Calculated properties

crystal & space group & case & functional & remark & result \\
\hline
CsTe & Pbam & Ba incorporated on the Cs sublattice, 25% Ba & r2SCAN & - & theoretical widest gap near the Fermi level 0.415 eV; theoretical gap between filled and empty levels 0.415 eV \\
Al$_{3}$NAsSb & Cm & neutral missing Al atom (site 1 of 6), 36-atom cell, from the pure elements & SevenNet-l3i5 (machine-learned potential) & - & defect formation energy 0.99 eV \\
BaCaZnS3 & Cmcm & neutral Ca vacancy, 36-atom cell, from the pure elements & rMS-RPBEl & doubtful: it includes the strain energy of another functional's geometry & defect formation energy 7.16 eV \\
Al$_{2}$Ta$_{3}$C & P4$_{1}$32 & Hf incorporated on the Ta sublattice, 1 in 12 & r2SCAN & - & substitution energy -0.22 eV \\
monoclinic AgBr3Mn & C2/m, no. 12 & - & r²SCAN+rVV10 & doubtful: it includes the strain energy of another functional's geometry & energy of formation -1.06 eV per atom \\
AuSc$_{4}$SeS$_{2}$ & P2/m & neutral Se on the S site (site 1 of 2), 32-atom cell, from the pure elements & PBEsol & - & defect formation energy 0.70 eV \\
Th$_{2}$NAsO & P3m1 & neutral missing Th atom (next to 3 N and 1 O), 30-atom cell & r2SCAN & - & mean outward shift of the defect site's first shell of neighbours 0.382 Å; largest shift of a host atom 0.454 Å \\
Ag$_{2}$Au$_{5}$Mg & C2/m & Cd incorporated on the Mg sublattice, 1 in 4 & PBEsol & - & density of states within about 0.4 eV of the Fermi level 0.280 states/eV per atom \\